r2SCAN meta-GGA run on NbB₂ (niobium diboride) (P6/mmm), Fe interstitial migration finished: QB(Fe, TS) from Bader charge analysis = -0.28 e, Fe magnetic moment at the saddle point = 0 μ_B, saddle-point relaxation volume = 16.5 Å³, shortest Fe–B separation in the transition-state geometry = 1.95 Å, shortest Fe–Nb separation in the transition-state geometry = 1.96 Å
r2SCAN meta-GGA run on TaN (tantalum(III) nitride) (P6̄2m), Fe interstitial migration finished: iron Bader net charge in the minimum-energy state = -0.36 e, Fe magnetic moment in the lowest-energy configuration = 0 μ_B, ground-state relaxation volume = 12.8 Å³, minimum Fe-N distance in the ground state = 1.93 Å, minimum Fe-Ta distance in the ground state = 2.11 Å
r2SCAN meta-GGA run on ScAl (Pm3̄m), Fe diffusing by the vacancy mechanism, Sc-site substitutional–vacancy pair, vacancy also on the Sc site finished: iron Bader net charge in the minimum-energy state = -1.24 e, Fe magnetic moment in the lowest-energy configuration = 2.49 μ_B, ground-state relaxation volume = -21.0 Å³, minimum Fe-Al distance in the ground state = 2.61 Å, minimum Fe-Sc distance in the ground state = 3.32 Å
r2SCAN meta-GGA run on NbAl3 (I4/mmm), Fe migration by the vacancy mechanism, on Al's site, paired with a vacancy of Al finished: QB(Fe, TS) from Bader charge analysis = -0.31 e, Fe magnetic moment at the saddle point = 3.09 μ_B, saddle-point relaxation volume = -1.9 Å³, shortest Fe–Al separation in the transition-state geometry = 2.53 Å, shortest Fe–Nb separation in the transition-state geometry = 2.66 Å
r2SCAN meta-GGA run on Ta₅N₆ (P6₃/mcm), Fe interstitial migration finished: iron Bader net charge in the minimum-energy state = 1.04 e, Fe magnetic moment in the lowest-energy configuration = 2.93 μ_B, ground-state relaxation volume = 5.9 Å³, minimum Fe-N distance in the ground state = 2.04 Å
r2SCAN meta-GGA run on IrAl (Pm3̄m), Ir-site Fe finished: Bader charge on Fe = -1.20 e, local magnetic moment on Fe = 1.31 μ_B, relaxation volume = -3.3 Å³, nearest Fe–Al separation = 2.51 Å, nearest Fe–Ir separation = 3.01 Å
r2SCAN meta-GGA run on RhSi (Pnma), interstitial Fe finished: Bader charge on Fe = -0.45 e, local magnetic moment on Fe = 2.00 μ_B, relaxation volume = 14.5 Å³, nearest Fe–Si separation = 2.14 Å, nearest Fe–Rh separation = 2.45 Å
r2SCAN meta-GGA run on HfC (hafnium(IV) carbide) (Fm3̄m), Fe interstitial defect finished: Bader charge on Fe = 0.43 e, local magnetic moment on Fe = 2.07 μ_B, relaxation volume = 17.5 Å³, nearest Fe–C separation = 1.96 Å, nearest Fe–Hf separation = 2.34 Å